First-principles data

The (110) surface of La3InGe in Fmmm (8.7 Å film) was studied in HISS, where its E_vac − EF equals 3.06 eV. a (11-20)-oriented TaWMo2C4 surface in P3m1 (5.8 Å film) was studied in HSE06, where its E_vac − EF equals 4.16 eV. Within PBEsol, the (100) surface of VIr5 in Cmmm (3.8 Å film) is found to have an E_vac − EF of 5.35 eV. a (100)-oriented Zr2FeSi2 surface in P4/mbm (9.2 Å film) was studied in LDA, where its E_vac − EF equals 3.93 eV. a (110)-oriented AgZn2Ga surface in P4/mmm (9.6 Å film) was studied in PBEsol (remark: doubtful), where its E_vac − EF equals 4.32 eV. Within PBEsol, the (100) surface of Ag8In3 in C2/m (4.5 Å film) is found to have an E_vac − EF of 4.25 eV. A (110) film of CaY2Ru (about 10 Å thick (on the ordered crystal's own axes), with Mg for the outermost Ca) was studied in PBEsol, where its E_vac − EF equals 3.37 eV. Within r2SCAN, a (010)-oriented La2NiAu2 surface in C2/m (8.0 Å film) is found to have an E_vac − EF of 3.20 eV. Within r2SCAN, the (10-10) surface of Mg3RhAl3Si2 in P-62m (11.6 Å film) is found to have an E_vac − EF of 3.94 eV. Within LDA, a (100)-oriented WTiSi2 surface in Pmn21 (7.9 Å film) is found to have an E_vac − EF of 4.38 eV. Within PBEsol, the (0001) surface of NbMo6 in R-3m (12.7 Å film) is found to have an E_vac − EF of 4.11 eV. a (100)-oriented AuAg2In surface in I4/mmm (4.1 Å film) was studied in r2SCAN+SOC (remark: doubtful), where its E_vac − EF equals 4.20 eV. Within rev-vdW-DF2, the (100) surface of YNbSn in P4/nmm (10.4 Å film) is found to have an E_vac − EF of 3.88 eV. Within PBEsol, a (001)-oriented V2MoO6 surface in P42/mnm (8.2 Å film) is found to have an E_vac − EF of 4.34 eV. Within LDA, a (001) film of Nb2Cu (about 9 Å thick) is found to have an E_vac − EF of 3.96 eV. Within MVS, a (10-10)-oriented TaIrAl surface in P-62m (19.3 Å film) is found to have an E_vac − EF of 4.58 eV. a (001)-oriented ScGe3 surface in Cmcm (7.6 Å film) was studied in HSE06 (remark: doubtful), where its E_vac − EF equals 4.36 eV. The (110) surface of MgZrRhZn in F-43m (4.5 Å film) was studied in r2SCAN, where its E_vac − EF equals 3.74 eV. Within PBEsol, a (010)-oriented Ca2RuSi2 surface in C2/m (4.3 Å film) is found to have an E_vac − EF of 2.52 eV. a (10-10)-oriented Mn5Ir surface in P-62m (7.6 Å film) was studied in HISS, where its E_vac − EF equals 4.59 eV. a (10-10)-oriented Zr2V3Ir surface in P63/mmc (13.3 Å film) was studied in HSE06, where its E_vac − EF equals 3.50 eV. Within r2SCAN, the (110) surface of Ir3CuAl4 in P4/mmm (6.3 Å film) is found to have an E_vac − EF of 4.97 eV. Within r2SCAN, the (10-10) surface of RhPdAs in P-62m (11.1 Å film) is found to have an E_vac − EF of 4.67 eV. a (110)-oriented PtNi2CuAl2 surface in P4mm (6.2 Å film) was studied in PBEsol, where its E_vac − EF equals 4.98 eV.